First-principles data

1. F/a-SiO2 at 4.1 F atoms nm⁻², Cl atom (in Cl3MoO; bonded to Mo; one of 3 alike) of reacted MoOCl4 (split into Cl3MoO (on O) and Cl (on Si)), adsorbate coverage of 0.69 per nm²: r2SCAN+rVV10 (remark: one small patch, and a learned potential made the glass; the surface is metastable, as it has a lower form; other products may be lower) chlorine–molybdenum bond length 2.29 angstrom, height h above the top non-H atom of the adsorbate-free slab 1.5 angstrom
2. clean (111) surface of copper, Cl atom (bonded to Mo, and to Cu of the surface) of intact adsorbed MoO2Cl2, adsorbate coverage of 1.14 per nm²: r2SCAN+rVV10 (remark: partly dissociated, with a bond stretched by over 18%; at best metastable, as a reacted form is lower) chlorine–molybdenum bond length 2.33 angstrom, bond length between adsorbate Cl and surface Cu 2.56 angstrom, height h above the top non-H atom of the adsorbate-free slab 2.7 angstrom
3. hydroxylated α-Al2O3(0001) (15.3 bridging OH/nm²), Cl atom (bonded to Mo; accepting an H bond from O) of intact adsorbed MoOCl4, adsorbate coverage of 0.73 per nm²: r2SCAN+rVV10 (remark: a bond of the surface opens) chlorine–molybdenum bond length 2.46 angstrom, r(H···A) as hydrogen-bond acceptor from O–H 2.13 angstrom, height h above the top non-H atom of the adsorbate-free slab 2.8 angstrom
4. clean (-111) face of ZrO2 in the monoclinic phase, Cl atom (bonded to Mo, and to Zr of the surface; one of 2 alike) of intact adsorbed MoO2Cl2, adsorbate coverage of 0.75 per nm²: r2SCAN+rVV10 (remark: at best metastable, as a reacted form is lower) chlorine–molybdenum bond length 2.54 angstrom, bond length between adsorbate Cl and surface Zr 2.60 angstrom, height h above the top non-H atom of the adsorbate-free slab 1.6 angstrom
5. Ru(0001)-p(2×2)-O (θ = 1/4, hcp sites), Cl atom (bonded to Mo, and to Ru of the surface) of intact adsorbed MoOCl4, adsorbate coverage of 0.99 per nm²: r2SCAN+rVV10 (remark: at best metastable, as a reacted form is lower) chlorine–molybdenum bond length 2.65 angstrom, bond length between adsorbate Cl and surface Ru 2.45 angstrom, height h above the top non-H atom of the adsorbate-free slab 1.2 angstrom
6. β-Si3N4(0001) with 6.0 NH2 and 6.0 NH per nm², Cl atom (in Cl4Mo; bonded to Mo; one of 4 alike) of the adsorbed product of the step N-H* + MoCl5 → N-MoCl4* + HCl, coverage 0.67 per nm²: r2SCAN+rVV10 (remark: the product may have lower forms) chlorine–molybdenum bond length 2.35 angstrom, height h above the top non-H atom of the adsorbate-free slab 2.2 angstrom
7. hydroxylated β-Ga2O3(010) (5.8 terminal OH/nm², 5.8 bridging OH/nm²), Cl atom (in ClMoO2; bonded to Mo) of the adsorbed product of the step O-H* + MoO2Cl2 → O-MoO2Cl* + HCl, adsorbate coverage of 0.73 per nm²: r2SCAN+rVV10 (remark: the product may have lower forms) chlorine–molybdenum bond length 2.32 angstrom, height h above the top non-H atom of the adsorbate-free slab 2.1 angstrom
8. HfO2(-111) (monoclinic, hydroxylated, 2.3 terminal OH nm⁻² + 2.3 bridging OH nm⁻²), Cl atom (bonded to Mo, and to Hf of the surface) of intact adsorbed MoO2Cl2, adsorbate coverage of 0.76 per nm²: r2SCAN+rVV10 chlorine–molybdenum bond length 2.53 angstrom, bond length between adsorbate Cl and surface Hf 2.63 angstrom, height h above the top non-H atom of the adsorbate-free slab 0.8 angstrom
9. O-terminated TiN(111) (1 ML of O on the sites of the next N layer, with H on one third of the O atoms), Cl atom (in ClMoO2; bonded to Mo) of the adsorbed product of the step O-H* + MoO2Cl2 → O-MoO2Cl* + HCl, adsorbate coverage of 1.08 per nm²: r2SCAN+rVV10 (remark: an idealized termination; the product may have lower forms) chlorine–molybdenum bond length 2.25 angstrom, height h above the top non-H atom of the adsorbate-free slab 2.9 angstrom